First-principles data

WC gives Co3Ni in P2/m a density of states N(E) averaged over approximately E$_F$ ± 0.2 eV of 0.829 states/eV per atom, a spin polarization near E$_F$ of -62.00 % and a maximum spin magnetic moment on a single atom of 1.681 μB.
PW91 predicts that HfZr3 in P63/mmc has a density of states N(E) averaged over approximately E$_F$ ± 0.2 eV of 0.926 states/eV per atom.
DFT (LDA) gives Sn$_2$NiCo in Pmc2$_1$ (with the lattice vectors of CoNiGe$_2$) a density of states N(E) averaged over approximately E$_F$ ± 0.2 eV of 0.321 states/eV per atom.
rev-vdW-DF2 gives MoNbS$_4$ in P$\bar{6}$m2 (under uniaxial strain of -0.75% in the [11$\bar{2}$0] direction) a density of states N(E) averaged over approximately E$_F$ ± 0.2 eV of 0.438 states/eV per atom, a strain energy of 0.553 meV/atom and an applied uniaxial stress (σ > 0 for tension) of -1.322 GPa.
DFT-PBEsol predicts that GaBBi$_2$ in P3m1 ((0001) plane strained biaxially by +1.6%) has a density of states N(E) averaged over approximately E$_F$ ± 0.2 eV of 0.225 states/eV per atom.
DFT-PBE predicts that fcc Ir in Fm-3m has a density of states N(E) averaged over approximately E$_F$ ± 0.2 eV of 0.895 states/eV per atom and a mean magnitude of the group velocity on the Fermi surface of 8.091 10⁵ m/s.
DFT-PBEsol predicts that Fe$_2$BiTiO$_6$ in R3 ((0001) plane strained biaxially by -1%) has a density of states N(E) averaged over approximately E$_F$ ± 0.2 eV of 0.776 states/eV per atom, a spin polarization near E$_F$ of 14.83 %, a maximum spin magnetic moment on a single atom of 3.532 μB, a strain energy of 1.833 meV/atom and an average in-plane normal stress (+ tensile, − compressive) of -2.510 GPa.
DFT-PBE predicts that Ni$_2$Hf$_2$GeSi$_3$ in Pm (under uniaxial strain of +1% in the [100] direction) has a density of states N(E) averaged over approximately E$_F$ ± 0.2 eV of 0.495 states/eV per atom, a strain energy of 0.759 meV/atom and an applied uniaxial stress (σ > 0 for tension) of 1.181 GPa.
DFT-PBEsol gives RuNiSi4 in R-3m a density of states N(E) averaged over approximately E$_F$ ± 0.2 eV of 0.345 states/eV per atom.
DFT-PBE gives CuO in P4$_2$/mmc (under uniaxial strain of -1.5% in the [001] direction) a density of states N(E) averaged over approximately E$_F$ ± 0.2 eV of 0.551 states/eV per atom, a mean magnitude of the group velocity on the Fermi surface of 2.999 10⁵ m/s, a strain energy of 1.990 meV/atom and an applied uniaxial stress (σ > 0 for tension) of -3.539 GPa.
DFT-PBE predicts that TaTiGe$_2$ in Pmm2 ((001) plane strained biaxially by +1.2%) has a density of states N(E) averaged over approximately E$_F$ ± 0.2 eV of 0.448 states/eV per atom and a mean magnitude of the group velocity on the Fermi surface of 6.137 10⁵ m/s.
DFT-PBEsol gives SnCu$_3$Ni$_3$Li in Amm2 ((100) plane strained biaxially by -2.4%) a density of states N(E) averaged over approximately E$_F$ ± 0.2 eV of 0.457 states/eV per atom, a strain energy of 13.38 meV/atom and an average in-plane normal stress (+ tensile, − compressive) of -7.765 GPa.
DFT (r2SCAN) predicts that AlNi in C2/m has a density of states N(E) averaged over approximately E$_F$ ± 0.2 eV of 0.489 states/eV per atom.
PBE+SOC gives MgCd in P3m1 (+3% biaxial strain in the (0001) plane) (remark: doubtful: the k-mesh, or the interpolation on it, may be too coarse) a density of states N(E) averaged over approximately E$_F$ ± 0.2 eV of 0.408 states/eV per atom.
DFT-PBE predicts that NiPd$_2$RuGe$_2$ in P$\bar{4}$m2 has a density of states N(E) averaged over approximately E$_F$ ± 0.2 eV of 0.755 states/eV per atom.
RPBE gives MoTiN in I$\bar{4}$m2 (under uniaxial strain of +2% in the [001] direction) a density of states N(E) averaged over approximately E$_F$ ± 0.2 eV of 0.611 states/eV per atom.